First-principles data

inward diffusion of O at the ferromagnetic Co(0001) surface, 2.1 O atoms/nm², from its most stable site up to 2.15 Å deep to that 2.15 to 4.3 Å deep / RPBE on rescaled rev-vdW-DF2 geometries / overall activation barrier Ea (not ZPE-corrected): 1.59 eV
otherwise H-covered Si0.25Ge0.75(001)-2×1, strained to the lattice of Si (−3.0%), reaction SiHCl3(g) → SiHCl2* + Cl* (dissociative adsorption) at the two atoms of one dimer (bare Si and bare Si), 2.36 nm² cell / rev-vdW-DF2//r²SCAN+rVV10 (remark: not checked against measurements; one random arrangement of the alloy) / adsorption energy before reaction, E(adsorbed) − E(separated): -0.39 eV / ΔE_rxn from the separated reactants to the product: -2.17 eV
α-Al2O3 [R-3c], W on Al's site, neutral, 3 unpaired electrons, 1e20 defects/cm³ / HSE06 (partly with r²SCAN force constants) + T-matrix and Boltzmann transport (remark: the same calculation in r2SCAN missed its lab check; leaves out scattering by the defect's spin or reorientation) / mean phonon-defect scattering rate τ⁻¹ at 2 THz from the force-constant perturbation VK alone: 0.47 ns⁻¹ / mean phonon-defect scattering rate τ⁻¹ at 3 THz from the force-constant perturbation VK alone: 2.4 ns⁻¹ / mean phonon-defect scattering rate τ⁻¹ at 4 THz from the force-constant perturbation VK alone: 7.6 ns⁻¹ / mean phonon-defect scattering rate τ⁻¹ at 6 THz from the force-constant perturbation VK alone: 35 ns⁻¹ / mean phonon-defect scattering rate τ⁻¹ at 8 THz from the force-constant perturbation VK alone: 57 ns⁻¹ / mean phonon-defect scattering rate τ⁻¹ at 12 THz from the force-constant perturbation VK alone: 110 ns⁻¹
reduced-density amorphous InGaZnO4 (ρ = 5.53 g cm⁻³), Zn atom (bonded to 4 O; 2.69 Å from the defect) at interstitial H (charge +1; as a hydroxyl; nearest metals In at 2.6 Å, Zn at 2.7 Å, In at 2.8 Å, Ga at 3.0 Å and In at 3.1 Å) / DFT-r2SCAN (remark: such values missed their lab check; a learned potential made the glass; the sign means little, as η is near 1) / nuclear quadrupole coupling constant C_Q of ⁶⁷Zn: 12.3 MHz / ηQ: 0.91